DFT results

formula, symmetry, system, method, result
Cu1 In1 Mg1 Te3, C2221, -, "Meep, on r2SCAN+rVV10 with the gap of HSE06", wire-grid polarisation extinction ratio for 365 nm light 10.1 dB; wire-grid polarizer transmittance at 365 nm 79 %
Hf1 Ni1 Si1(210) slab, Pnma, spin polarisation off, DFT-r2SCAN, surface energy 2.2 J/m^2
Ge1 Ni1 Tm1(201) slab, Pnma, spin polarisation off, DFT-r2SCAN, work function φ 3.6 eV
Li2 Si1 Te4 Zn1, I-42m, "temperature: 300, mass of: Li, mass: 63.5", "Boltzmann equation in r2SCAN, with Li's mass set to 63.5", "relative coherence contribution to the lattice thermal conductivity at 300 K (BTE, r2SCAN, one element's mass changed) 2.50 %; four-phonon contribution to the total scattering rate of heat-carrying phonons at 300 K with one element's mass modified (BTE, r2SCAN) 14.7 %; phonon MFP at 50% κ_L accumulation at 300 K from the r2SCAN BTE with the atomic mass of one element modified 53.3 nm; BTE-calculated LTC along the a axis at 300 K using r2SCAN with one element assigned a different mass 4.08 W/(m K); b-axis lattice thermal conductivity at 300 K (BTE, r2SCAN) with the atomic mass of one element changed 4.08 W/(m K); c-axis lattice thermal conductivity at 300 K from the Boltzmann transport equation in r2SCAN with the atomic mass of one element altered 2.07 W/(m K)"
BaPd3As, Imma, -, linear response in r2SCAN, electron-phonon coupling strength 0.28
Ba4Hf3O10, I4/mmm, -, "r2SCAN, harmonic", maximum phonon frequency (r2SCAN) 805 cm-1; lowest wavenumber of the cell-doubling phonons calculated with r2SCAN (negative if imaginary) 26 cm-1; ratio of the frequencies just above and just below the lowest phonon gap in r2SCAN (1 for a gapless spectrum) 1.06; volumetric heat capacity at 298 K in the harmonic approximation (r2SCAN) 2.258 MJ/(m³·K)
cubic Laves phase GdAl2(210) slab, -, -, DFT-r2SCAN, surface energy 1.4 J/m^2
quadruple perovskite NdCu3Fe4O12, -, -, "Meep, on r2SCAN+U with the gap of HSE06", wire-grid polarisation extinction ratio for 193 nm light 4.5 dB; wire-grid polarizer transmittance at 193 nm 18 %